ZrMoSe3Te (P3m1), Sb(Se) center (site 2 of 3), 1/12 substitution by SCAN+rVV10 -> near-Fermi-level density of states (DOS, window half-width ≈ 0.4 eV) 0.488 states/eV per atom
Hf3AlN (Cmcm), B(N) center, 1/6 substitution by GAM -> near-Fermi-level density of states (DOS, window half-width ≈ 0.4 eV) 0.495 states/eV per atom
CeC3O6H3 (R3m), Vac(C)⁰ center, 26-site supercell by OFR2 -> near-Fermi-level density of states (DOS, window half-width ≈ 0.4 eV) 0.022 states/eV per atom, total spin magnetic moment of the cell 0.000 Bohr magnetons, highest spin moment of any atom 0.000 Bohr magnetons
FeAl3Si2 (I4cm), Vac(Fe)⁰ center, 24-site supercell by r²SCAN+rVV10 -> near-Fermi-level density of states (DOS, window half-width ≈ 0.4 eV) 0.316 states/eV per atom
SrPd4Al8 (C2/m), Vac(Al)⁰ center (10-fold site), 26-site supercell by r2SCAN -> near-Fermi-level density of states (DOS, window half-width ≈ 0.4 eV) 0.339 states/eV per atom
NiCo2Se4 (I41/amd) by PBEsol -> near-Fermi-level density of states (DOS, window half-width ≈ 0.4 eV) 0.504 states/eV per atom
LaAl2Si2 (I4/mmm), Vac(Al)⁰ center, 45-site supercell by r2SCAN -> near-Fermi-level density of states (DOS, window half-width ≈ 0.4 eV) 0.418 states/eV per atom
ZrRuAl (Cmcm) by r²SCAN-L -> near-Fermi-level density of states (DOS, window half-width ≈ 0.4 eV) 0.581 states/eV per atom